HCOOH* dissociation to COOH* + H* on Cl/Mo(110) with 5.3 Cl atoms/nm² (1.12 nm² cell) was studied in harmonic transition-state theory on optB88-vdW//rev-vdW-DF2 (remark: the same calculation in rev-vdW-DF2 missed its lab check on clean surfaces' barriers; the barrier may be too high, as the path starts above the reactants' lowest state; the layer rearranges into a higher form than its reference, and a lower one may exist; any barrier to entering the layer is left out), where its log10(sr) at 300 °C, with sr the reactive sticking coefficient without blocking by the layer equals 0.0.

Within harmonic transition-state theory on rev-vdW-DF2, the reaction chd* → cyclo[CH2CHCHCHCHCH]* + H* on Ru(0001) precovered with 1.9 (EtCp) per nm² (1.59 nm² cell, chd: 1,3-cyclohexadiene) (remark: this method missed its lab check on clean surfaces' barriers; any barrier to entering the layer is left out; may be too fast, as any rise to the separated fragments isn't counted) is found to have a log10(sr) at 300 °C, with sr the reactive sticking coefficient without blocking by the layer of 0.0.

the reaction Rh(C2H4)2(Cp)* → Rh(cyclo[CCHCHCHCH])(C2H4)2* + H* on Rh(111) precovered with 5.1 O per nm² (1.57 nm² cell) was studied in harmonic transition-state theory on optB88-vdW//rev-vdW-DF2 (remark: the same calculation in rev-vdW-DF2 missed its lab check on clean surfaces' barriers; any barrier to entering the layer is left out; may be too fast, as any rise to the separated fragments isn't counted), where its log10(sr) at 300 °C, with sr the reactive sticking coefficient without blocking by the layer equals 0.0.

the reaction Ir(MeCp)(cod)* → Ir(cyclo[CCH2CH2CHCHCH2CH2CH])(MeCp)* + H* on Ir(111) precovered with 0.6 (MeCp) per nm² (1.61 nm² cell, cod: 1,5-cyclooctadiene) was studied in harmonic transition-state theory on r²SCAN+rVV10//rev-vdW-DF2 (remark: the same calculation in rev-vdW-DF2 missed its lab check on clean surfaces' barriers; any barrier to entering the layer is left out; may be too fast, as any rise to the separated fragments isn't counted), where its log10(sr) at 300 °C, with sr the reactive sticking coefficient without blocking by the layer equals 0.0.